Simulation summary

RPBE ΔSCF on r2SCAN+rVV10 geometries predicts that a C atom (bonded to 3 H and C; one of 4 alike) of gaseous neopentane (in the isolated-molecule limit) has a C 1s ionization potential (IP, relative to vacuum, aligned to one experimental line) of 290.25 eV and a C 1s XPS peak shift in binding energy, referenced to C with 4 bonded H neighbours in CH₄ vapour of -0.59 eV.